First-principles data

PBEsol+SOC run on CrTlCs2F6 (space group Fm-3m) finished: maximum spin magnetic moment on a single atom = 2.795 Bohr magnetons, magnitude of the largest atomic orbital magnetic moment = 0.043 Bohr magnetons
HSE06@PBE run on MoRb4S4 (space group P-43m), +2.4% shear strain between [110] and [001] finished: maximum spin magnetic moment on a single atom = 1.348 Bohr magnetons
LDA+U run on cubic perovskite cesium manganese chloride finished: maximum spin magnetic moment on a single atom = 4.507 Bohr magnetons
GGA-PBEsol run on NdKSe2 (space group R-3m) (remark: not the ground state) finished: maximum spin magnetic moment on a single atom = 3.070 Bohr magnetons